r²SCAN gives Ca2Cu2HfS5 in C2/m a hydrostatic pressure coefficient of the energy gap of -40.9 meV/GPa, a calculated hydrostatic deformation potential of the gap (dE_g/dlnV) of 2.54 eV, a calculated hydrostatic deformation potential of the lowest direct gap (dE/d ln V) of 1.71 eV and a bulk modulus under hydrostatic loading of 62.2 GPa.

r2SCAN+rVV10 gives BiAuS2 in R-3m a hydrostatic pressure coefficient of the energy gap of 94.6 meV/GPa, a calculated hydrostatic deformation potential of the gap (dE_g/dlnV) of -4.13 eV, a calculated hydrostatic deformation potential of the lowest direct gap (dE/d ln V) of -4.02 eV and a bulk modulus under hydrostatic loading of 43.7 GPa.

r²SCAN predicts that NaGeSbO5 in C2/c has a hydrostatic pressure coefficient of the energy gap of 76.1 meV/GPa, a calculated hydrostatic deformation potential of the gap (dE_g/dlnV) of -7.48 eV, a calculated hydrostatic deformation potential of the lowest direct gap (dE/d ln V) of -7.48 eV and a bulk modulus under hydrostatic loading of 98.3 GPa.

r²SCAN gives Nb2Pt3S8 in Pbam a hydrostatic pressure coefficient of the energy gap of -75.0 meV/GPa, a calculated hydrostatic deformation potential of the gap (dE_g/dlnV) of 2.19 eV, a calculated hydrostatic deformation potential of the lowest direct gap (dE/d ln V) of 1.65 eV and a bulk modulus under hydrostatic loading of 29.2 GPa.

r²SCAN gives Ca2P2O7 in C2/m a hydrostatic pressure coefficient of the energy gap of 45.9 meV/GPa, a calculated hydrostatic deformation potential of the gap (dE_g/dlnV) of -4.52 eV, a calculated hydrostatic deformation potential of the lowest direct gap (dE/d ln V) of -4.72 eV and a bulk modulus under hydrostatic loading of 98.5 GPa.

r²SCAN gives Sr4Zr4O11 in Pm a hydrostatic pressure coefficient of the energy gap of -0.2 meV/GPa, a calculated hydrostatic deformation potential of the gap (dE_g/dlnV) of 0.03 eV, a calculated hydrostatic deformation potential of the lowest direct gap (dE/d ln V) of 1.03 eV and a bulk modulus under hydrostatic loading of 138 GPa.

r2SCAN+rVV10 predicts that Ca6ZrSe8 in Fm-3m has a hydrostatic pressure coefficient of the energy gap of -45.2 meV/GPa, a calculated hydrostatic deformation potential of the gap (dE_g/dlnV) of 2.16 eV, a calculated hydrostatic deformation potential of the lowest direct gap (dE/d ln V) of 2.16 eV and a bulk modulus under hydrostatic loading of 47.7 GPa.

r²SCAN gives monoclinic LiYO2 a hydrostatic pressure coefficient of the energy gap of 58.8 meV/GPa, a calculated hydrostatic deformation potential of the gap (dE_g/dlnV) of -6.19 eV, a calculated hydrostatic deformation potential of the lowest direct gap (dE/d ln V) of -6.07 eV and a bulk modulus under hydrostatic loading of 105 GPa.

r2SCAN+rVV10 predicts that ordered ZnBr0.5Cl1.5 in Pmm2 has a hydrostatic pressure coefficient of the energy gap of 53.8 meV/GPa, a calculated hydrostatic deformation potential of the gap (dE_g/dlnV) of -1.02 eV, a calculated hydrostatic deformation potential of the lowest direct gap (dE/d ln V) of -0.58 eV and a bulk modulus under hydrostatic loading of 18.9 GPa.

r²SCAN predicts that RuSi64 in P-43m has a hydrostatic pressure coefficient of the energy gap of -22.1 meV/GPa, a calculated hydrostatic deformation potential of the gap (dE_g/dlnV) of 2.15 eV and a bulk modulus under hydrostatic loading of 97.6 GPa.

r2SCAN+rVV10 predicts that RbCuPS4 in I4/mcm has a hydrostatic pressure coefficient of the energy gap of -43.0 meV/GPa, a calculated hydrostatic deformation potential of the gap (dE_g/dlnV) of 0.64 eV, a calculated hydrostatic deformation potential of the lowest direct gap (dE/d ln V) of 0.62 eV, a d(log moment)/d(log volume) of 0.46 and a bulk modulus under hydrostatic loading of 14.9 GPa.

r2SCAN+rVV10 gives Sr2SnSe3 in Immm a hydrostatic pressure coefficient of the energy gap of -35.4 meV/GPa, a calculated hydrostatic deformation potential of the gap (dE_g/dlnV) of 1.74 eV, a calculated hydrostatic deformation potential of the lowest direct gap (dE/d ln V) of 1.18 eV and a bulk modulus under hydrostatic loading of 49.2 GPa.

r2SCAN+U predicts that MgMn4O8 in R-3m has a hydrostatic pressure coefficient of the energy gap of -7.5 meV/GPa, a calculated hydrostatic deformation potential of the gap (dE_g/dlnV) of 0.73 eV, a calculated hydrostatic deformation potential of the lowest direct gap (dE/d ln V) of 0.71 eV, a d(log moment)/d(log volume) of 0.33 and a bulk modulus under hydrostatic loading of 96.9 GPa.

r²SCAN predicts that MnInTiSe3 in P2_1/m has a hydrostatic pressure coefficient of the energy gap of -109 meV/GPa, a calculated hydrostatic deformation potential of the gap (dE_g/dlnV) of 2.99 eV, a calculated hydrostatic deformation potential of the lowest direct gap (dE/d ln V) of 2.45 eV, a d(log moment)/d(log volume) of 0.21 and a bulk modulus under hydrostatic loading of 27.3 GPa.

r2SCAN+U gives Pb2VOF6 in C2/c a hydrostatic pressure coefficient of the energy gap of -2.5 meV/GPa, a calculated hydrostatic deformation potential of the gap (dE_g/dlnV) of 0.13 eV, a calculated hydrostatic deformation potential of the lowest direct gap (dE/d ln V) of 0.22 eV, a d(log moment)/d(log volume) of 0.04 and a bulk modulus under hydrostatic loading of 50.7 GPa.

r2SCAN+rVV10 gives Ag(BF4)2 in C2/m a hydrostatic pressure coefficient of the energy gap of -24.4 meV/GPa, a calculated hydrostatic deformation potential of the gap (dE_g/dlnV) of 0.62 eV, a calculated hydrostatic deformation potential of the lowest direct gap (dE/d ln V) of -0.04 eV, a d(log moment)/d(log volume) of 0.00 and a bulk modulus under hydrostatic loading of 25.4 GPa.